First-principles data

corundum-type In2O3 in R-3c (applied [1-100]–[0001] shear of +3%) was studied in DFT-PBEsol, where its computed band gap equals 1.1 eV. As measured, unstrained In2O3 (corundum (α), R-3c) has an optical gap of 3.7 eV.
Within DFT-r2SCAN, Sc2InGaO6 in R3 (-1.5% uniaxial strain along [1-100]) is found to have an energy relative to the unstrained cell of 1.794 meV/atom and a uniaxial stress, positive in tension of -3.355 GPa.
Sn3TiS8 in R-3m was studied in DFT-PBEsol, where its computed smallest direct gap equals 0.479 eV.
Within MACE-MPA-0 (machine-learned potential), AlGaIn2S6 in R3 is found to have a shear modulus (Hill average) of 24.79 GPa, a Young's modulus (Hill average) of 67.39 GPa, an elastic constant C11 of 124.7 GPa, an elastic constant C12 of 73.23 GPa, an elastic constant C13 of 49.14 GPa and an elastic constant C33 of 126.2 GPa.